HHgCl3 (space group P-1, triclinic), at 1.5 GPa by PET-MAD-S 1.6+D3(BJ) (machine-learned potential) -> atomic volume 22.1 A^3/atom
Y2N (space group R-3m, rhombohedral) by PBEsol (remark: without LO-TO splitting) -> highest optical phonon frequency at Γ 395 cm^-1
NiNb5 (space group Cmmm, orthorhombic), at 20 GPa by r²SCAN -> lattice parameter a 4.422 Å, lattice parameter b 12.95 Å, c-axis lattice parameter 3.203 Å, density ρ 9.475 g cm⁻³, mean nearest-neighbor separation 2.643 Å, shortest center-to-vertex distance in the Ni coordination polyhedron 2.643 Å
V2FeW (space group P4/mmm) by r²SCAN -> near-Fermi-level density of states (DOS, window half-width ≈ 0.4 eV) 0.725 states/eV per atom, Γ-point frequency of the computational cell's topmost phonon branch 337.5 cm^-1